Computed values

| Compound | Space group | Functional | Remark | Energy of mixing ΔE<sub>mix</sub> (reference states: SrS and BaS, both in space group Fm-3m) [meV/atom] |
|---|---|---|---|---|
| ordered Ba<sub>0.75</sub>Sr<sub>0.25</sub>S | Pm-3m | DFT (PBEsol) | doubtful: it includes the strain energy of another functional's geometry | 23.39 |